Formula & System & Functional & Remark & Result \\
\hline
polar orthorhombic (Pca21) ZrO2 with Ce on 12.5% of the cation sites & (111) film at +2% biaxial strain, one quasi-random Zr28Ce4O64 cell, uniform polarization reversal with oxygen crossing the cation planes, through Pbcm & PBEsol & not checked against measurements & switching barrier E_b 148.2 meV per formula unit; energy of the switched state referenced to the as-built state, dopants staying on the same sites -6.2 meV per formula unit; half the switched polarization along c 75.1 μC/cm² \\
Mg-doped polar orthorhombic Hf₀.₅Zr₀.₅O₂ (Pca2₁) with Mg on 3.12% of cation sites and charge-compensating vacancies on 1.56% of O sites & (001) film with ε_xx = ε_yy = +1% in the film plane, one Zr₁₆Hf₁₅MgO₆₃ SQS supercell, homogeneous reversal via space group Pbcm, O atoms traversing the cation planes & LDA & not checked against measurements & switching barrier E_b 143.1 meV per formula unit; energy of the switched state referenced to the as-built state, dopants staying on the same sites 0.3 meV per formula unit; half the switched polarization along c 66.4 μC/cm² \\
wurtzite-structure GaN containing 16.7 at.% calcium and 16.7 at.% silicon relative to total cations & biaxially strained (-2%) (0001) film, single Ga₃₂Ca₈Si₈N₄₈ SQS, coherent polarization reversal through the layered hexagonal phase & PBEsol & not checked against measurements & switching barrier E_b 508.6 meV per formula unit; energy of the switched state referenced to the as-built state, dopants staying on the same sites -5.1 meV per formula unit; half the switched polarization along c 135.5 μC/cm² \\
polar orthorhombic (Pca21) Hf0.5Zr0.5O2 with Ce on 12.5% of the cation sites & (111) film at +2% biaxial strain, one quasi-random Hf14Zr14Ce4O64 cell, uniform polarization reversal with oxygen crossing the cation planes, through Pbcm & HSE06 on r2SCAN+rVV10 geometries & not checked against measurements & switching barrier E_b 187.7 meV per formula unit \\
Y-doped polar orthorhombic HfO₂ (Pca2₁) with Y on 6.25% of cation sites and charge-compensating vacancies on 1.56% of O sites & -1% biaxially strained (111) film, disorder represented by a single Hf₃₀Y₂O₆₃ SQS, concerted polarization flip along the tetragonal pathway & r2SCAN+rVV10 & not checked against measurements & switching barrier E_b 67.2 meV per formula unit; energy of the switched state referenced to the as-built state, dopants staying on the same sites 19.6 meV per formula unit; half the switched polarization along c 50.7 μC/cm²; out-of-plane spontaneous polarization 29.9 μC/cm² \\
wurtzite-structure GaN containing 8.33 at.% lithium and 8.33 at.% phosphorus relative to total cations & σ = 0, Ga₄₀Li₄P₄N₄₈ SQS (one configuration), homogeneous P reversal, wurtzite → h-BN-like → inverted wurtzite & PBEsol & not checked against measurements & switching barrier E_b 336.6 meV per formula unit; energy of the switched state referenced to the as-built state, dopants staying on the same sites 8.7 meV per formula unit; half the switched polarization along c 136.0 μC/cm² \\
wurtzite AlN with Zn on 4.17% of the cation sites and Ge on 4.17% of the cation sites & stress-free, one quasi-random Al44Zn2Ge2N48 cell, lowest unconstrained path found for polarization reversal in 48 formula units & HSE06 on r2SCAN+rVV10 geometries & not checked against measurements & switching barrier E_b 90.1 meV per formula unit \\
polar orthorhombic ZrO₂ (Pca2₁) with N on 3.12% of anion sites, charge-compensated by vacancies on 1.56% of O sites & (001) film at -2% biaxial strain, Zr32O61N2 cell, lowest unconstrained path found for polarization reversal in 32 formula units & PBEsol & not checked against measurements & switching barrier E_b 27.8 meV per formula unit \\
wurtzite Al₀.₇₅Sc₀.₂₅N with 4.17% of the anions replaced by P & zero stress, one Al₃₆Sc₁₂P₂N₄₆ SQS supercell, best unconstrained minimum-energy path found for switching 48 f.u. & PBEsol & not checked against measurements & switching barrier E_b 74.9 meV per formula unit \\
Y-doped polar orthorhombic HfO₂ (Pca2₁) with Y on 12.5% of cation sites and charge-compensating vacancies on 3.12% of O sites & -2% biaxially strained (001) film, disorder represented by a single Hf₂₈Y₄O₆₂ SQS, concerted polarization flip along the tetragonal pathway & PBEsol & not checked against measurements & switching barrier E_b 37.7 meV per formula unit; energy of the switched state referenced to the as-built state, dopants staying on the same sites 34.5 meV per formula unit; half the switched polarization along c 41.2 μC/cm² \\
Ca-doped polar orthorhombic Hf₀.₅Zr₀.₅O₂ (Pca2₁) with Ca on 6.25% of cation sites and charge-compensating vacancies on 3.12% of O sites & (001) epitaxial film, biaxial strain of 0%, alloy modelled by one Hf₁₅Zr₁₅Ca₂O₆₂ SQS, spatially uniform switching where the spacer layers turn polar and the polar layers turn into spacers & r²SCAN & not checked against measurements & switching barrier E_b 56.6 meV per formula unit; energy of the switched state referenced to the as-built state, dopants staying on the same sites 42.3 meV per formula unit; half the switched polarization along c 42.8 μC/cm² \\
Sr-doped polar orthorhombic Hf₀.₅Zr₀.₅O₂ (Pca2₁) with Sr on 3.12% of cation sites and charge-compensating vacancies on 1.56% of O sites & (001) film, in-plane biaxial strain +2%, a single quasi-random Zr₁₆Hf₁₅SrO₆₃ configuration, best (lowest) unconstrained path found for reversing P in 32 f.u. & r²SCAN & not checked against measurements; the path passes a structure below both polar states; its saddle is one of uniform reversal & switching barrier E_b 12.1 meV per formula unit \\
wurtzite-structure AlN containing 8.33 at.% zinc and 8.33 at.% hafnium relative to total cations & biaxially strained (+3%) (0001) film, single Al₄₀Zn₄Hf₄N₄₈ SQS, coherent polarization reversal through the layered hexagonal phase & LDA & not checked against measurements & switching barrier E_b 141.1 meV per formula unit; energy of the switched state referenced to the as-built state, dopants staying on the same sites -2.1 meV per formula unit; half the switched polarization along c 109.3 μC/cm² \\
wurtzite ZnO with Li on 4.17% of the cation sites and Sc on 4.17% of the cation sites & stress-free, one quasi-random Zn44Li2Sc2O48 cell, uniform polarization reversal through the layered hexagonal structure & LDA & not checked against measurements & switching barrier E_b 94.2 meV per formula unit; energy of the switched state referenced to the as-built state, dopants staying on the same sites -0.2 meV per formula unit; half the switched polarization along c 86.8 μC/cm² \\